Computed values

DFT-HSE06 run on near-interfacial O_i defect in an a-HfO2/a-In3GaZn2O8 stack, at a depth of 5.1 Å in amorphous HfO2 from interface 1, bonded to 3 Hf + 1 O for q = +2 and to 3 Hf for q = -2 (remark: one site in one model; includes a wider rearrangement of the stack; the defect moves or rebonds away from this site; this method missed its lab check) finished: thermodynamic transition level ε(0/-2) relative to the valence band maximum of amorphous In3GaZn2O8 = 1.13 eV, E_CBM(a-In3GaZn2O8) − ε(0/-2) = 1.13 eV, thermodynamic transition level ε(0/-2) relative to the valence band maximum of amorphous HfO2 = 1.57 eV, E_CBM(a-HfO2) − ε(0/-2) = 3.98 eV
DFT-r2SCAN run on C replacing O, plus added H, near the interface of an amorphous Al2O3 layer on amorphous In3GaZn2O8, 0.3 Å into the a-Al2O3 from interface 1 (remark: one site in one model; one charge is only metastable; the glass itself may hold the carrier; the passivant doesn't stay bonded at the defect; includes a wider rearrangement of the stack; an unsure charge correction; the same calculation in HSE06 missed its lab check) finished: thermodynamic transition level ε(+7/+5) relative to the valence band maximum of amorphous In3GaZn2O8 = 1.23 eV